PBEsol on r2SCAN geometries run on ZrN (space group Fm-3m), Be migration by the vacancy mechanism, on N's site, paired with a vacancy of N, rich limits set by the pure elements or spontaneous vacancies, ignoring other compounds (remark: the same calculation in r2SCAN missed its lab check; diffusion in real samples may be far faster) finished: Zr-rich activation energy for diffusion via equilibrium vacancies = 2.92 eV, N-rich activation energy for diffusion via equilibrium vacancies = 5.89 eV
RPBE on r2SCAN geometries run on Pd2Si (space group P-62m), W migration by the vacancy mechanism, on Pd's site, paired with a vacancy of Pd, rich limits set by the pure elements or spontaneous vacancies, ignoring other compounds (remark: the same calculation in r2SCAN missed its lab check; diffusion in real samples may be far faster) finished: Pd-rich activation energy for diffusion via equilibrium vacancies = 2.73 eV, Si-rich activation energy for diffusion via equilibrium vacancies = 1.74 eV